[LDA] C8H20Cl4Se2Sn in P2_1/c, monoclinic, at p = 0.5 GPa: calculated band gap = 2.54 eV
[MN12-SX] potassium sodium yttrium chloride KNa2YCl6 in R3, rhombohedral, biaxial ε_∥ = +3%, (0001) plane: calculated band gap = 5.96 eV
[HSE06] Mg3S2Se in R3m, rhombohedral: calculated band gap = 3.81 eV
[PBEsol] magnesium lead mercury selenide Mg2PbHg4Se7 in R3m, rhombohedral, at p = 2 GPa: calculated band gap = 0.00 eV